melt-quenched amorphous InGaZnO$_4$ (quench rate 3 K/ps), O atom (bonded to 2 In, 1 Ga and 1 Zn at 1.95 to 2.15 Å), quenched structure 4, no defects by LAK on r2SCAN geometries (remark: such values missed their lab check; a learned potential made the glass) -> nuclear quadrupole coupling constant C_Q of ¹⁷O 2.13 MHz